Calculations on a 2D sheet of Ca2 Cd1 I6 (space group P-31m) (4-layer stack) with r2SCAN+rVV10 yield a valence band maximum below the vacuum level of 6.8 eV.
Calculations on hafnium at the zirconium position (13-fold site) in In3 Mo1 Zr4 (space group P4/mmm) (substituted fraction x = 1/16) with WC yield a mean density of states in a window of roughly ±0.4 eV centred on E_F of 0.661 states/eV per atom.
With optB88-vdW, we obtain for beta1-Cu3Al (space group Fm-3m) a mean density of states in a window of roughly ±0.4 eV centred on E_F of 0.267 states/eV per atom.
Calculations on a neutral copper monovacancy in Al1 Cu1 Ni1 Pt1 (space group Pmmm) (32-atom host supercell, chemical potentials taken from the elemental phases) with r²SCAN yield a formation energy E_f of 1.5 eV.